Simulation summary

formula  symmetry  case  functional  remark  calculated E_gap [eV]  experiment
SiGe₄C  #156  6 GPa  HISS  -  0.00  -
LiAlO2  I41/amd  -  GW (G0W0 from r2SCAN)  -  9.39  -
KNa₃N₄Cl₂  #8  -  PBEsol  -  0.00  -
Ga₃AsN₂  #119  -  LAK  -  0.00  -
Ta₃Sn₂PbSe₆  #189  -  PBEsol  -  0.00  -
CsYTe₂  #194  -  HSE06  -  2.07  -
zinc-blende ScN  -  -  PBE0  -  4.36  ScN (Fm-3m): band gap 0.9 eV
Cs₂TeO₄  #139  -  PBEsol  doubtful: it relaxed to a cell whose proportions differ from the given one's by over 8%  0.85  -
CsLaO2  P63/mmc  -  LDA  -  2.79  -
Sr₃PbS₄  #123  -  DD-RSH-CAM  -  2.27  -
ScZn₃InO₆  #160  2 GPa  HSE12s+SOC  -  3.48  -
MoSi2-type AlAu₂  #139  -  HSE06  -  0.00  AlAu2 (phase not stated): band gap 0 eV (metallic, no gap)
BaO₃  #41  -  r²SCAN  -  2.91  -
InGaAs₂  #160  -  SCAN  -  0.00  Ga0.5In0.5As (alloy, F-43m): band gap 0.81 eV
Sc2Rh4CuPtB2  I4/mmm  -  r²SCAN  -  0.00  -
Ti₂CN  #141  -  r2SCAN+SOC  -  0.00  -
Ca2MgSe3  P-3m1  on the lattice of Ca2MgS3  PBE0-1/3  -  3.98  -
SrAg₂Ga  #166  under uniaxial strain of +0.8% in the [11̄00] direction  HSE06  -  0.00  -
Cu2GaTlS4  I-42m  -  MVS  -  0.30  -
In2GaAsSb2  P-4m2  at 4 GPa  HSE06  -  0.56  -
MgCd3TeS2Se  Pm  -  r²SCAN  -  1.38  -
Hf₂InC MAX phase  -  8 GPa  MS0  -  0.00  Hf2InC (211 MAX phase, P63/mmc) at ambient pressure: band gap 0 eV (a metal, no gap)
YZn₂Ga₂  #139  -  WC  -  0.00  -
perovskite KZnF₃  #221  ε_biax = +1.5% in the (001) plane  PBEsol  -  3.59  -